NbReSi4 [No. 12], biaxially strained by +2.4% in the (001) plane, cell otherwise fixed
functional: PET-OMAD-S (machine-learned potential)
strain energy per atom: 21.86 meV/atom
⟨σ_∥⟩ (tension positive): 10.15 GPa